Compound & Symmetry & Case & Functional & Remark & Result \\
\hline
a regular Si-O bond near the interface of HfO2/SiO2 on Si(110) & - & 1.0 Å into the amorphous SiO2 from interface 1, the upper (110) face of Si against SiO2, total charge 0, reaction: among the atoms of Si-O + H2, a step that breaks H-H and forms O-H and Si-H & HSE & one path at one site in one model; a more direct path may be much lower; may include a change elsewhere in the stack; the reactants have a lower arrangement; not checked against measurements & E$_a$ (forward) 1.33 eV \\
2H-molybdenum disulphide & - & Mo vacancy adjacent to P replacing S (V$_{Mo}$–P$_{S}$), 2H polytype, at the measured lattice, charge -3, atom: Mo with 5 S at 2.36 to 2.42 Å and 1 P at 2.47 Å, 2.5 Å from the defect & r²SCAN ΔSCF & such values missed their lab check, which had only other elements & final-state relaxation contribution to the Mo 3d BE shift from the perfect-lattice value -0.12 eV \\
a-InGaO (In:Ga = 2:1) & - & In atom (bonded to 5 O; 2.63 Å from the defect) at interstitial H (charge +1; as a hydroxyl; nearest metals Ga at 2.4 Å, In at 2.6 Å, Ga at 2.9 Å, In at 2.9 Å and In at 3.1 Å) & LAK on r²SCAN geometries & such values missed their lab check, which had only other elements; a learned potential made the glass & QCC C_Q for In-115 -201 MHz \\
(0001)-oriented wurtzite Al$_{0.67}$Sc$_{0.33}$N between short-circuited titanium-terminated TiN(111) electrodes & - & 8 cation planes thick, ordered alloy with zigzag chains of the rarer cation, rock-salt TiN strained to fit the film, abrupt single-domain model, with 1/3 H added for each outermost cation at its top interface, polarized toward the top interface & r²SCAN+rVV10 & not checked against measurements; the electrode is strained by up to 5.6%; includes any change in the interface's reconstruction & energy change from the stoichiometric interface, relative to H$_2$ at 0 K, uncorrected -1.03 eV per H added \\
HfO2 & Pca21 & Mg on Hf's site next to N on O's site, charge +2, spin 1/2, on the O site with 3 Hf at a mean 2.10 Å, about C1 symmetry & HSE & the electron may be partly the host's own & total hafnium spin population 0.02 electrons; total magnesium spin population 0.00 electrons; total nitrogen spin population 0.60 electrons; total oxygen spin population 0.38 electrons \\
interstitial O at the interfaces of SiO$_2$ on both polar surfaces of GaN & - & 6.2 Å into the amorphous SiO2 from interface 1, the Ga face, (0001), of GaN against SiO2, bonded to 1 O + 1 Si at charge +1, bonded to 1 Ga + 1 Si at charge -2, Fermi level at the VBM of GaN, against O2 molecules & r²SCAN & one site in one model; not checked against measurements & E$_{form}$(q = 0) 1.66 eV \\
tantalum monocarbide (TaC) & Fm$\bar{3}$m, cubic & Na hopping between interstitial positions & PBEsol on r²SCAN geometries & not checked against measurements & activation energy for migration in three dimensions 0.93 eV; solution energy at the highest saddle point, relative to bulk Na 12.24 eV \\
gas-phase ligand exchange between Si(OCH3)4 and AlCl3 to form SiCl(OCH3)3 and Al(CH3O)Cl2 & - & - & PW6B95-D3(BJ)//ωB97X-D3(BJ) & not checked against measurements & ΔH$_{rxn}$ at 298 K 23.9 kJ/mol \\
clean silicon (111) surface with its 2×2 adatom–rest-atom reconstruction & - & intact adsorbed SiMe3(NMe2), θ = 0.65 nm⁻² & r²SCAN on r²SCAN+rVV10 geometries & the real surface's full reconstruction is left out & adsorption-induced vacuum level shift ΔE$_{vac}$ (relative to the surface without adsorbate) -1.45 eV \\
hexagonal gallium(III) nitride & - & Li replacing Ga adjacent to As replacing N (Li$_{Ga}$–As$_{N}$), charge -1, spin 1/2, about C3v symmetry, nucleus: N with 3 Ga at 1.89 to 1.90 Å and 1 Li at 1.96 Å, 3.05 Å from the atom with the most spin, mean of 3 alike & PBEsol on HSE06 geometries & - & ¹⁴N isotropic hyperfine coupling constant 11.6 MHz; ¹⁴N dipolar HFCC A$_{dip}$ (A∥ = A$_{iso}$ + 2A_dip) 4.78 MHz; ¹⁴N nuclear quadrupole coupling constant -1.70 MHz; local spin population from Voronoi analysis 0.099 electrons \\
pyridine adsorbed on AlN(10-10), with one OH on each top Al and one H on each top N & - & coverage 1.08 per nm², intact & ωB97M-V//r²SCAN+rVV10 & not checked against measurements; the surface is metastable, as it has a lower form & adsorption energy (negative if bound) -0.60 eV \\
diamond-cubic Ge & Fd-3m & interstitial Cr, charge +1, 5 unpaired electrons & HSE06 (partly with r²SCAN force constants) + T-matrix & not checked against measurements; leaves out scattering by the defect's spin or reorientation & lowest resonant phonon-scattering frequency, sharp or broad, from the scattering phase shifts 3.8 THz \\
O vacancy–H complex near the amorphous Al$_2$O$_3$/bixbyite In$_2$O$_3$(001) interface & - & 0.0 Å from interface 2 on the amorphous Al$_2$O$_3$ side & r²SCAN & one site in one model; the passivant doesn't stay bonded at the defect; this method missed its lab check & r(O-H) at charge +3 0.987 angstrom; harmonic O-H stretch frequency at charge +3 3308 cm⁻¹; anharmonic ν(O-H), q = +3 3016 cm⁻¹; harmonic vibrational frequency of the O-D stretch, charge +3 2408 cm⁻¹; anharmonic O–D stretching-mode wavenumber (q = +3) 2254 cm⁻¹ \\
Ga-terminated GaAs(001) capped with Al$_2$O$_3$ & - & added Mg atom (bonded to 3 O at 1.95 to 2.08 Å and 1 As at 2.50 Å; at the interface) at a Ga dangling bond (backed by two As and one O) with Mg in place of the Ga (charge 0; at the interface) in a stack & r²SCAN ΔSCF on HSE06 geometries & atoms' shifts narrowly missed their lab check; one small model of the interface; includes a wider rearrangement of the stack; atoms move off their sites; the defect has rebonded away from its first site & Mg 2p line position on the binding-energy scale (GaAs VBM at zero, calibrated to one measured line) 49.65 eV \\
SiCl$_2$CH$_3$* → CH$_3$* + SiCl$_2$* step on the ScSi(010) slab with Sc and Si in its terminating layer (bulk axis order c < a < b) & - & - & optB88-vdW//rev-vdW-DF2 & the same calculation in rev-vdW-DF2 missed its lab check; only an estimate, as no saddle converged & activation barrier relative to the adsorbed reactant 0.59 eV \\
alpha-SnO & P4/nmm & In on Sn's site next to Y on Sn's site, charge 0 & r²SCAN & such values missed their lab check, which had only other elements & Sn 3d initial-state CLS (binding-energy scale, perfect-crystal reference) of one atom at a distance of 5.3 Å from the defect centre 0.03 eV \\